Q: What does r2SCAN+D3(BJ) give for Pt2Pd2Cd (No. 71)?
A: The density of states within about 0.2 eV of the Fermi level is 0.979 states/eV per atom.

Task: estimate the r²SCAN result for Ca2CdZnSe4 (No. 38) (remark: without LO-TO splitting).
Answer: top optical phonon 237 cm-1